Calculations on Ir2NiTi [No. 123] with r2SCAN yield a B0 of 281 GPa.
Calculations on C6H8O6U [No. 2] with r²SCAN+rVV10 yield a m*_DOS (electrons) of 34 mₑ, an effective density of states in the conduction band at 300 K of 5e+21 per cm³, an energy separation between the two lowest conduction bands of 0.05 eV, a mh* of 22 mₑ, a DOS effective mass m*_DOS (holes) of 16 mₑ and an effective DOS Nv (T = 300 K) of 1.5e+21 per cm³.
With r²SCAN+rVV10 shifted to the HSE06 gap, we obtain for ZnSr2SbP [No. 36] a refractive index for 589 nm light polarised parallel to the a-axis of 3.95, a refractive index at 589 nm for light polarized along b of 3.46 and a refractive index along the c axis at 589 nm of 3.73.
With r2SCAN, we obtain for PtSrGe2 [No. 166] a CIELAB lightness L* of 71, an a* of 3, a b* (CIELAB color) of 7 and a C* of 8.
Calculations on Na2S2O5 [No. 14] with r2SCAN yield an electron effective mass of 2.60 mₑ.
With r2SCAN, we obtain for Ti6TaMo2 [C2/m] an occupation n_3d per Ti atom of 2.9, an occupied Ti 3d band center relative to the Fermi level of -1.23 eV, an occupation n_5d per Ta atom of 4.0, an occupied Ta 5d band center relative to the Fermi level of -1.87 eV, an occupation n_4d per Mo atom of 5.6 and an occupied Mo 4d band center relative to the Fermi level of -1.80 eV.
With r2SCAN, we obtain for WTi2 [No. 164] a spectral width of the indefinite-permittivity range of 0.00 eV and a mean ε2 over 800–2500 nm (interband only, no Drude term) of 53.
Calculations on Cs2Si2Se5 [C2/c] with r²SCAN+rVV10 yield a theoretical min. direct gap of 3.01 eV.
With r2SCAN, we obtain for Nb4BC2 [Cmcm] a shear modulus G of 140 GPa, a modulus of elasticity in tension of 357 GPa, a ν of 0.27, a crystallographic density Dx of 7.64 g/cm³, a bulk modulus B of 261 GPa and an A^U of 0.15.
With r2SCAN, we obtain for GaIrV [No. 63] a V-projected spin moment magnitude from a calculation with spin-orbit coupling of 1.13 μ_B.
Calculations on Cu2Mg3Ca2 [No. 65] with r2SCAN yield a heat of formation of -0.06 eV per atom.
Calculations on C9H16O5S [No. 4] with r²SCAN+rVV10 shifted to the HSE06 gap yield a refractive index for 589 nm light polarised at an angle of 7° to the a-axis of 1.62, a refractive index at 589 nm for light polarized along b of 1.64 and a n (λ = 589 nm, E nearly ⊥ ab) of 1.66.